{"compound": "CoNi2", "space_group": "I4/mmm", "method": "DFT-r2SCAN", "E_f [eV per atom]": -0.02}
{"compound": "ordered Cd0.375Zn0.625S0.75Se0.25", "space_group": "P3m1, no. 156", "method": "WC", "computed Eg^dir [eV]": 0.667}